DFT results

crystal	symmetry	system	functional	remark	theoretical shear strength normalised by the shear modulus
Pt2Si	I4/mmm	under (010)[100] shear, all other stress components relaxed	r2SCAN	this method missed its lab check	0.038